Calculated properties

Q: What does r²SCAN on r²SCAN+rVV10 geometries give for a surface Ga atom (bonded to 3 As, and to S of the adsorbate; 0.6 Å below the adsorbate-free surface's top heavy atom) beside intact adsorbed EtSH on clean (110) surface of In0.5Ga0.5As (θ = 0.69 nm⁻²) (remark: the alloy is an ordered stand-in)?
A: The Bader charge of Ga (ground state) is 0.74 e and the Bader charge of Ga (with the core hole, counting its charge) is 0.67 e.

Task: estimate the r²SCAN result for a nearest-neighbor Be_Si–Ga_Si pair in 4H-carborundum (4H polytype, charge -1, on the Si site with 4 C at 1.89 to 1.90 Å, atom: Ga with 4 C at 1.98 to 2.06 Å, part of the defect) (remark: the ground state's spin is unsure).
Answer: Bader charge of Ga (ground state) 1.23 e

Task: estimate the r²SCAN result for a nearest-neighbor N_As–Se_As pair in zinc-blende gallium monoarsenide (charge state +1).
Answer: Bader charge of Ga (one atom 4.4 Å from the defect's centre) 0.71 e, Bader charge of Ga (one atom 5.1 Å from the defect's centre) 0.67 e and Bader charge of As (mean over 4 atoms 5.2 Å from the defect's centre) -0.67 e

Q: What does r²SCAN give for the point defect Mo_i in wurtzite gallium mononitride (charge state +4)?
A: The Bader charge of Ga (one atom 2.9 Å from the defect's centre) is 1.62 e, the Bader charge of Ga (mean over 2 atoms 3.6 Å from the defect's centre) is 1.64 e and the Bader charge of N (one atom 3.6 Å from the defect's centre) is -1.59 e.

Task: estimate the r²SCAN result for a nearest-neighbor N_P–Te_P pair in zinc-blende gallium monophosphide (charge +1, atom: Ga with 1 N at 2.01 Å, 2 P at 2.38 Å and 1 Te at 2.67 Å, 2.0 Å from the defect).
Answer: Bader charge of Ga (ground state) 0.95 e and change in the Bader charge of Ga (from the perfect crystal) 0.15 e

Q: What does r²SCAN give for the point defect Ga_Al in Ru2Al3 (space group I4/mmm, no. 139) (energetically preferred site among the inequivalent ones)?
A: The Bader charge of Ga is 0.03 e, the magnetic moment of Ga is 0 μB, the relaxation volume is 0.2 Å³, the shortest Ga-Ru distance is 2.53 Å and the shortest Ga-Al distance is 2.67 Å.

Q: What does r²SCAN give for a nearest-neighbor C_O–S_O pair in beta-gallium sesquioxide (space group C2/m, no. 12) (net charge 0, at the O lattice position having 3 Ga atoms 1.84 to 1.94 Å away)?
A: The Bader charge of Ga (mean over 2 atoms 2.3 Å from the defect's centre) is 1.72 e, the Bader charge of Ga (one atom 2.4 Å from the defect's centre) is 1.81 e, the Bader charge of Ga (mean over 2 atoms 2.6 Å from the defect's centre) is 1.78 e, the Bader charge of Ga (one atom 2.7 Å from the defect's centre) is 1.88 e, the Bader charge of O (mean over 4 atoms 2.7 Å from the defect's centre) is -1.31 e and the Bader charge of O (mean over 2 atoms 3.4 Å from the defect's centre) is -1.30 e.

Task: estimate the r²SCAN result for Ga diffusion via vacancies in molybdenum monophosphide (MoP) (space group P-6m2, no. 187) (on the P sublattice, in a pair with one P vacancy).
Answer: Bader charge of Ga (in the lowest state) -0.12 e, magnetic moment of Ga (in the lowest state) 0 μB, relaxation volume (in the lowest state) -2.6 Å³, shortest Ga-Mo distance (in the lowest state) 2.53 Å and shortest Ga-P distance (in the lowest state) 3.14 Å